DFT results

gas-phase dissociation SnMe3(SiH3)⁻ → SnMe2(SiH3)⁻ + CH3
functional: ωB97M-V//ωB97X-D3(BJ)
remark: not checked against measurements; the ion is at best metastable
ΔE_diss(0 K): 0.72 eV